DFT results

Task: estimate the r2SCAN+SOC result for a Cd atom occupying an Al lattice site (CdAl) in Sc$_3$CoAl$_3$Sn$_2$ (P31m) (1 in every 9 substituted) (remark: doubtful: it includes the strain energy of another functional's geometry).
Answer: energy of substitution 0.6 eV

Q: What does DFT-HSE06 give for a Br atom occupying a Te lattice site (BrTe) in La$_3$Te$_2$S (P$\bar{3}$m1) (1 in every 8 substituted)?
A: The electronic density of states near the Fermi level (within about 0.4 eV) is 0.517 states/eV per atom.

Q: What does GW (G0W0@PBEsol) give for Sn2Ge6Se3STe4 (Pm) (remark: doubtful: the k-points may have missed a band edge, or a crossing of bands)?
A: The calculated bandgap energy is 0.4 eV.

Task: estimate the DFT-HSE06 result for the (110) surface plane of Cs$_2$TcBr$_6$ (Fm$\bar{3}$m) (11.1 Å thick film).
Answer: calculated bandgap energy 0.0 eV

Q: What does r2SCAN+D3(BJ) give for a 2D sheet of HfZrNbS$_6$ (P312) (thickness of 2 layers)?
A: The energy of cleavage is 0.4 J/m2.

Task: estimate the DFT (LDA) result for the (110) surface plane of tetragonal AgGaS$_2$ (4.0 Å thick film).
Answer: E$_{vac}$ − E$_{VBM}$ 6.5 eV

Q: What does DFT-PBEsol give for In substituting for Si in SrNiSi2 (R-3m) (1 in 16)?
A: The electronic density of states near the Fermi level (within about 0.4 eV) is 0.411 states/eV per atom.

Q: What does DFT-PBEsol give for the (010) surface plane of Hf$_2$CuGe$_2$ (C2/m) (7.6 Å thick film)?
A: The γ$_{surf}$ is 2.1 J/m2.

Task: estimate the HISS result for a 2D sheet of Sn$_2$S$_3$.
Answer: electron affinity χ 4.3 eV

Q: What does BEEF-vdW give for W2IrCo (P4/mmm)?
A: The electronic density of states near the Fermi level (within about 0.4 eV) is 0.627 states/eV per atom.

Task: estimate the SCAN+rVV10 result for a Si atom occupying a Pt lattice site (SiPt) in Cr3Si-type Mo$_3$Pt (1 in every 8 substituted) (remark: doubtful: it includes the strain energy of another functional's geometry).
Answer: energy of substitution -0.5 eV

Q: What does DFT-r2SCAN give for an As atom occupying a Si lattice site ($\mathrm{As_{Si}}$) in hexagonal V$_5$Si$_3$ (1 in every 12 substituted)?
A: The electronic density of states near the Fermi level (within about 0.4 eV) is 0.715 states/eV per atom, the spin polarization near the Fermi level is 8.47 %, the net magnetic moment of the simulation cell (spin only) is 7.868 μB and the maximum site-projected spin moment is 0.911 μB.